First-principles data

Compound; Symmetry; System; Functional; Remark; P_min (q = +1, EF at VBM), lowest principal value of the elastic dipole tensor Pij (P > 0 for expansion) [eV]; Elastic dipole tensor, middle principal component, q = +1, EF at VBM, positive if the defect expands the lattice [eV]; Highest elastic dipole principal value for the defect with charge +1, Fermi level at the top of the valence band (expansion positive) [eV]
hafnium(IV) oxide; No. 29; La_Hf-N_O complex, lowest formation energy configuration for each q; DD-r2SCAN; "the supercell may bias an open shell's anisotropy; not checked against measurements"; 17.7; 23.1; 26.7